Simulation summary

cubic GaAs, complex of a beryllium dopant on a gallium site and a tin dopant on a gallium site (Be_Ga–Sn_Ga), q = 0, point group Cs | r2SCAN meta-GGA | average Be–As bond length (4 bonds of the defect Be, 64-site supercell, single k-point): 2.290 angstrom | net μ_spin: 0 μ_B